Calculated properties

Within r2SCAN, Sb substituting for Zr in reidite (ZrSiO4) (I41/a) (1 in 4) is found to have a ΔE_sub of 8.69 eV.

Within HSE06, Au_Zn (next to 9 Ni and 3 Zn) in Ni3Zn4 (P6_3/m) (1 out of 16) is found to have a ΔE_sub of 0.66 eV.

Cd_Mg (next to 1 Mg, 9 Ni, 3 Rh and 3 Y) in Mg3YRhNi7 (Cm) (1 out of 9) was studied in AM05 (remark: doubtful: it includes the strain energy of another functional's geometry), where its ΔE_sub equals 0.42 eV.

Within PBEsol, Zn_Ag in Y2PdAg (Fm-3m) (1 out of 8) is found to have a ΔE_sub of -0.03 eV.